Calculated properties

r²SCAN gives Co2Be11 (I-43m) an E_f of -0.14 eV/atom.